1. Mo2O9SbTb (C2/c, #15): r2SCAN shifted to the HSE06 gap (remark: 4f levels left out) photon energy hν at the 1 per micron onset of direct absorption 4.35 eV, computed absorption threshold measured from the band-gap energy 0.12 eV, photon energy hν at the 10 per micron onset of direct absorption 4.57 eV, direct absorption coefficient at 589 nm 0.00 per μm, η_max of an ideal 0.5 μm thick solar cell (direct transitions only) 0.0 %
2. Ca3P14 (P2_1/c, #14): r2SCAN cell volume per atom 22.8 Å3/atom